With DFT-r2SCAN, we obtain for Nb2FeAu [P4/mmm] an avg. spin mag. moment per Fe (own + induced) of 1.87 μ_B.
Calculations on FeGaCl5 [C2/c] with r2SCAN+U+rVV10 yield an avg. spin mag. moment per Fe (own + induced) of 4 μ_B.
With r2SCAN+U, we obtain for AgCoScF6 [P-31c] an avg. spin mag. moment per Co (own + induced) of 3 μ_B.
With DFT-r2SCAN, we obtain for Na5CoO2Te [P4/mmm] an avg. spin mag. moment per Co (own + induced) of 2 μ_B.
With DFT-r2SCAN, we obtain for Ru2VGe [P4/mmm] an avg. spin mag. moment per V (own + induced) of 0.95 μ_B.
With DFT-r2SCAN, we obtain for YMnInSe3 [P2_1/m] an avg. spin mag. moment per Mn (own + induced) of 4.82 μ_B.
With r2SCAN+rVV10, we obtain for K2TaBr6 [P2_1/c] an avg. spin mag. moment per Ta (own + induced) of 1 μ_B.
With r2SCAN+U, we obtain for CaLa2FeO6 [P-1] an avg. spin mag. moment per Fe (own + induced) of 2 μ_B.
Calculations on RbMgTiBr6 [C2/c] with r2SCAN+U+rVV10 yield an avg. spin mag. moment per Ti (own + induced) of 1 μ_B.
Calculations on Sc6MnGa5 [Immm] with DFT-r2SCAN yield an avg. spin mag. moment per Mn (own + induced) of 2.32 μ_B.
With DFT-r2SCAN, we obtain for LaNiIrGe2 [I-4m2] an avg. spin mag. moment per Ni (own + induced) of 0.85 μ_B.
Calculations on BaMn2Ti2O7 [Imm2] with DFT-r2SCAN yield an avg. spin mag. moment per Mn (own + induced) of 4.93 μ_B.